First-principles data

Task: estimate the DFT-HSE06 result for monoclinic ordered Mo₀.₂₅W₀.₇₅O₃ (space group Cm).
Answer: computed VBM–CBM gap 2.56 eV

Task: estimate the SCAN+rVV10 result for monoclinic Ba₃MoO₆ (space group C2/m) (+1% biaxial strain in the (010) plane).
Answer: computed VBM–CBM gap 2.32 eV

Q: What does N12-SX give for CsLi2RhCl6 (space group R-3) (at 6 GPa)?
A: The computed VBM–CBM gap is 3.85 eV.

Task: estimate the SCAN0 result for tetragonal B₂CTe (space group I4̄2d) (at 5 GPa).
Answer: computed VBM–CBM gap 1.71 eV